Computed values

Co4Al4SiGe [C2/m] was studied in HSE06, where its V/N equals 12.8 Å^3/atom.
Within r²SCAN+D3(BJ), Nb3S3SeTe2 [Cm] is found to have a V/N of 22.7 Å^3/atom.